First-principles data

According to hybrid DFT (HSE06), Co2NiAgAl4 (Cmmm) has a theoretical band gap of 0.00 eV.